Computed values

Ge4Bi3SbSe10 (No. 6) / TPSS (remark: doubtful: it includes the strain energy of another functional's geometry) / formation energy referenced to the Cm phases of Ge2Sb2Se5 and Ge2Bi2Se5 1.536 meV atom⁻¹